formula & theory & calculated least direct gap by G0W0 with spin-orbit coupling [eV] & calculated excess of the least direct gap over the band gap by G0W0 with spin-orbit coupling [eV] \\
\hline
anti-K2NiF4-type Ba$_4$As$_2$O & G0W0@r²SCAN (with r²SCAN's spin-orbit coupling added) & 1.54 & 0.00 \\